Within DD-PBE0 on HSE06 geometries, a carbon-on-oxygen substitution paired with a calcium-on-hafnium substitution in monoclinic HfO2 (charge 0, spin 1, on the O site with 3 Hf at a mean 2.08 Å, about C1 symmetry, nucleus: Hf with 6 O at 2.10 to 2.17 Å and 1 C at 2.34 Å, 2.34 Å from the atom with the most spin) (remark: the isotropic part lacks core polarization) is found to have an isotropic ¹⁷⁷Hf hyperfine coupling a of 54.5 MHz and an axial ¹⁷⁷Hf hyperfine coupling b (A∥ = a + 2b) of 5.29 MHz.

La on Zr's site next to La on Zr's site in HfZrO4 [Pc] (polar orthorhombic phase, Hf and Zr in alternate (001) planes, charge -1, spin 1/2, about C1 symmetry, nucleus: Hf with 7 O at 2.00 to 2.36 Å, 2.08 Å from the atom with the most spin) was studied in r²SCAN on HSE06 geometries (remark: this charge is never the stable one; the isotropic part lacks core polarization), where its isotropic ¹⁷⁷Hf hyperfine coupling a equals -19.8 MHz and its axial ¹⁷⁷Hf hyperfine coupling b (A∥ = a + 2b) equals -0.82 MHz.